Simulation summary

Mg₂Si₂P₃Bi in C2, #5 by r²SCAN => directionally averaged hole effective mass (harmonic mean) 0.288 m0
GaIn₃Sb₄ in P4̄m2, #115 by PBEsol => ΔEf -0.08 eV atom⁻¹